First-principles data

the Zn-for-In substitution with H introduced near the bixbyite In<sub>2</sub>O<sub>3</sub>(001)/amorphous Al<sub>2</sub>O<sub>3</sub> heterointerface (site in bixbyite In<sub>2</sub>O<sub>3</sub>, depth 3.9 Å, origin at interface 1) was studied in hybrid DFT (HSE06) (remark: one site in one model; not checked against measurements), where its binding energy (positive if bound) relative to interstitial H 7.3 Å into the bixbyite In2O3 (Fermi level at the VBM of bixbyite In2O3) equals -0.05 eV, its binding energy (positive if bound) relative to interstitial H 7.3 Å into the bixbyite In2O3 (Fermi level at mid-gap of bixbyite In2O3) equals 0.74 eV and its binding energy (positive if bound) relative to interstitial H 7.3 Å into the bixbyite In2O3 (Fermi level at the CBM of bixbyite In2O3) equals 0.74 eV.